[WC] Pb2TeCl2 in P-3m1: direction-averaged hole mass mh (harmonic mean) = 0.586 m_e, isotropic shear modulus μ (Hill approximation) = 12.76 GPa, polycrystalline Young's modulus (Hill) = 34.30 GPa, elastic stiffness constant C11 = 58.94 GPa, elastic stiffness constant C12 = 32.06 GPa
[WC] Rb2H2S in C2/c (remark: doubtful): direction-averaged hole mass mh (harmonic mean) = 2.902 m_e
[DFT (r2SCAN)] CsNaH4N2 in Pm (remark: doubtful): direction-averaged hole mass mh (harmonic mean) = 1.306 m_e
[DFT-PBEsol] CsBaHgSb in F-43m: direction-averaged hole mass mh (harmonic mean) = 0.337 m_e, isotropic shear modulus μ (Hill approximation) = 12.45 GPa, polycrystalline Young's modulus (Hill) = 31.69 GPa, elastic stiffness constant C11 = 34.67 GPa, elastic stiffness constant C12 = 17.54 GPa
[DFT-PBEsol] BeCa3O4 in I-42m (remark: doubtful): direction-averaged hole mass mh (harmonic mean) = 6.906 m_e
[DFT (LDA)] H2AlCl5 in P1 (remark: doubtful): direction-averaged hole mass mh (harmonic mean) = 1.859 m_e
[DFT-PBEsol] Ba2ZnNAs in P21/m: direction-averaged hole mass mh (harmonic mean) = 0.268 m_e, isotropic shear modulus μ (Hill approximation) = 24.22 GPa, polycrystalline Young's modulus (Hill) = 61.96 GPa, Poisson's ratio νH in the Hill approximation = 0.279, polycrystalline longitudinal sound velocity = 3.739 km/s
[DFT (r2SCAN)] Al2B2PAs3 in Cm: direction-averaged hole mass mh (harmonic mean) = 0.297 m_e, highest Gamma-point phonon wavenumber of the calculated cell = 637.4 1/cm
[GFN1-xTB (tight binding)] ZrSi4C5 in P3m1: direction-averaged hole mass mh (harmonic mean) = 1.306 m_e, elastic stiffness constant C11 = 335.7 GPa, elastic stiffness constant C12 = 111.0 GPa, elastic stiffness constant C13 = 80.22 GPa, elastic stiffness constant C33 = 335.9 GPa
[SG4] Ba3Zn3AsP2H3 in R3: direction-averaged hole mass mh (harmonic mean) = 1.488 m_e
[DFT (r2SCAN)] Ba3SrH4N4 in Imm2: direction-averaged hole mass mh (harmonic mean) = 0.864 m_e, highest Gamma-point phonon wavenumber of the calculated cell = 3246 1/cm, energy of mixing ΔE_mix (reference states: SrHN and BaHN, both in space group Cmcm) = 11.44 meV/atom
[OFR2] CaGa2Sb2O7 in R32 (remark: doubtful): direction-averaged hole mass mh (harmonic mean) = 2.500 m_e